Simulation summary

1. AlF adsorbed on Rh(100), in-plane cell area 1.16 nm²: harmonic free energies on optB88-vdW//rev-vdW-DF2 (remark: not checked against measurements; rough, and ignores reactions; a lower bound, as no denser layer was counted) equilibrium coverage (200 °C, under 10 Pa of AlF) 13.8 per nm², equilibrium coverage (300 °C, under 10 Pa of AlF) 13.8 per nm², equilibrium coverage (400 °C, under 10 Pa of AlF) 13.8 per nm²